Simulation summary

crystal & symmetry & system & method & remark & result \\
\hline
bare GaP(110) slab & - & recoil ejection of P from the surface, PKA: P with 4 P–Ga bonds to the surface, depth from topmost atom: 2.13 Å, direction: outward normal, cell: 1.25 nm², temperature: 0 K & r2SCAN molecular dynamics & not checked against measurements & outward E$_{kin}$ of P after escape (estimate for 11.29 eV recoil) 0.75 eV; outward E$_{kin}$ of P after escape (estimate for 11.62 eV recoil) 1.58 eV; outward E$_{kin}$ of P after escape (estimate for 12.99 eV recoil) 3.87 eV \\
elementary step Al(CH$_{3}$)$_{3}$* → Al(CH$_{3}$)$_{2}$* + CH$_{3}$* on the Ru(10$\bar{1}$5) surface precovered by acetylacetonate (1.8 per nm²) & - & 1.69 nm² cell, acac: acetylacetonate & harmonic transition-state theory on optB88-vdW//rev-vdW-DF2 & the same calculation in rev-vdW-DF2 missed its lab check on clean surfaces' barriers; may be too fast, as any rise to the separated fragments isn't counted & 200 °C forward rate constant, log10(k/s⁻¹) 12.6; 300 °C forward rate constant, log10(k/s⁻¹) 12.6; 400 °C forward rate constant, log10(k/s⁻¹) 12.6; log10 of the reactive uptake coefficient at 300 °C, excluding site blocking by the layer 0.0 \\
a-InGaZnO (In:Ga:Zn = 1:3:2) & - & O atom (neighbours Ga at 1.83 Å (which has 4 O), Zn at 1.97 Å (4 O), In at 2.20 Å (6 O)), sample 8, generated by quenching, no defect introduced, smeared by 1 eV, energy axis anchored to the peak position measured for ZnO & LAK with a full core hole on r2SCAN geometries & such values missed their lab check; a learned potential made the glass & E$_{onset}$ (O K-edge, σ = 0.25 Mb) 531.40 eV; intensity-weighted mean energy of the O K-edge absorption (528–548 eV) 538.49 eV; O K-edge NEXAFS peak position (1st of 3) 533.0 eV; energy of the 2nd of 3 peaks in the O K-edge XANES 536.0 eV; O K-edge XANES peak position (peak 3 of 3) 542.9 eV \\
reaction [MoO$_{4}$]²⁻ + H$_{3}$PO$_{4}$ ⇌ [MoO$_{3}$(HPO$_{4}$)]²⁻ + H$_{2}$O in aqueous solution & - & ligand, in any protonation state: phosphate & r2SCAN-D4/SMD//B3LYP-D4 with 12 explicit outer waters & not checked against measurements, and ωB97M-V/SMD's mean absolute error on binding constants is 2.5 log units & log K at 25 °C 0.8 \\
non-crystalline Ga-Zn oxide of metal composition Ga:Zn = 5:1 & - & Ga atom (neighbours O at 1.90, 1.93, 2.00 and 2.08 Å; H at 1.63 Å; nearest metal Ga at 2.85 Å; 1.63 Å from the defect) at interstitial H (charge -1; as H on metal; nearest metals Ga at 1.6 Å, Ga at 1.6 Å, Ga at 2.9 Å, Ga at 3.0 Å and Ga at 3.3 Å) & LAK on r2SCAN geometries & such values missed their lab check; a learned potential made the glass; usually not the lowest form at this charge & quadrupole interaction constant C_Q of the ⁷¹Ga nucleus -22.0 MHz; η (EFG) 0.64 \\
HfZrO4 & Pc & N on O's site next to Y on Zr's site, polar orthorhombic phase, Hf and Zr in alternate (001) planes, charge +3, spin 1/2, on the O site with 1 Hf and 2 Zr at a mean 2.11 Å, about C1 symmetry, nucleus: Y with 7 O at 2.09 to 2.77 Å and 1 N at 2.35 Å, part of the defect, 2.35 Å from the atom with the most spin & PBEsol on HSE06 geometries & the isotropic part lacks core polarization & ⁸⁹Y isotropic hyperfine coupling constant -3.05 MHz; anisotropic ⁸⁹Y hyperfine parameter b (A∥ = a + 2b) -3.07 MHz \\
the gas-phase dissociation ScCl2(OSiMe3) → ScCl(OSiMe3) + Cl & - & - & B2GP-PLYP-D3(BJ)//ωB97X-D3(BJ) & not checked against measurements & BDE at 0 K 5.28 eV \\
clean Si(001)-2×1 & - & band of the bend of GeH bonded to Ge and two Si (2 modes per cell) at the reacting site after the step PH3(g) → PH2* + H* (at the two atoms of one dimer (bare Ge and bare Ge)), 2.4 nm² cell & r2SCAN+rVV10 & not checked against measurements; the product may have lower forms & integrated IR absorption intensity per cell, polarised along the surface normal 0.3 km/mol \\
neutral Al–O bond hydrolysis in AlCl₂(H₂O)–OAl(OH)₂(H₂O) (Al₂O₃ cluster model) in water & - & 3 further explicit waters, in pure water, hydrolysis & LC-ωPBE-D3(BJ)/SMD//B3LYP-D4 & this method missed its lab check; includes the metal's uptake of water; the metal may hold too few waters; forms with a further bridge, which can be much lower, were left out & G(reactant complex) − G(separated reactants) at 25 °C -39.2 kJ mol⁻¹; free energy change from the separate reactants to the Al-O bond-breaking transition state at 25 °C 10.9 kJ mol⁻¹; Gibbs energy ΔG of the post-reactive complex relative to the reactants at infinite separation (25 °C) -23.7 kJ mol⁻¹ \\
zinc-blende SiGe & - & Ag-for-Si substitution (Ag$_\text{Si}$), an ordered alloy, charge -2, spin 1/2, about C1 symmetry, nucleus: Si with 4 Ge at 2.40 to 2.41 Å, 6.01 Å from the atom with the most spin & HSE06 & - & ∫(ρ↑ − ρ↓) dV over the atom's Voronoi cell 0.039 electrons; s-projected spin magnetization within the atom's PAW sphere 0.003 electrons; spin-up minus spin-down p occupation in the atom's PAW sphere 0.011 electrons; d contribution to the site's PAW-sphere spin magnetisation 0.002 electrons \\
clean Si(001)-(2×1) & - & neutral C atom on Si's site, in-plane supercell area 2.36 nm² & HSE06-D3(BJ)//r2SCAN+rVV10 & r2SCAN+rVV10 missed its lab check & segregation energy from the ninth to the second atomic layer, negative if favourable -0.18 eV \\
bare Ir(111) & - & ordered monolayer of the alkyne C6H10 (R-C≡CH → RCC* + ½ H2, R = butyl), 5.24 molecules per nm², 1 per cell & r2SCAN+rVV10 on rev-vdW-DF2 geometries & not checked against measurements; a thicker slab probably binds a little more strongly & grafting energy per molecule from the vapour onto the ungrafted surface (favourable when negative) -1.93 eV \\
wurtzite ZnO with Ce on 4.17% of the cation sites and compensating vacancies on 4.17% of the cation sites & - & stress-free, one quasi-random Zn44Ce2O48 cell & PBEsol & the same calculation in r2SCAN+rVV10 missed its lab check & ordinary component of the high-frequency dielectric tensor, E ⊥ c 5.08; high-frequency relative permittivity ε$_{∞}$ along c 5.22 \\
a-InGaZnO (In:Ga:Zn = 10:1:1) & - & O atom (bonded to 3 In at 2.07 to 2.10 Å), undefected host, quenched structure no. 5 & LAK on r2SCAN geometries & such values missed their lab check; a learned potential made the glass & ¹⁷O QCC (C_Q) 5.12 MHz \\
adatom of H on free-standing monolayer ZrNCl (β) & - & - & r2SCAN+rVV10 & - & favored charge state with the Fermi energy at the gap centre 1 e \\
tetragonal BaTiO$_{3}$ (barium titanate) & P4mm, tetragonal & tetragonal perovskite structure, shear on the (010) plane in the [101] direction, all other stress components relaxed & r2SCAN & in r2SCAN the structure is unstable, or nearly so, even before it's strained; the structure may change to another form before the highest stress & shear component of the Cauchy stress at an imposed shear strain of 15.8% 10.3 GPa; shear component of the Cauchy stress at an imposed shear strain of 17.5% 10.4 GPa; shear component of the Cauchy stress at an imposed shear strain of 19.2% 10.2 GPa; shear component of the Cauchy stress at an imposed shear strain of 21% 10.2 GPa; shear component of the Cauchy stress at an imposed shear strain of 24.5% 10.5 GPa; shear component of the Cauchy stress at an imposed shear strain of 28% 11.1 GPa \\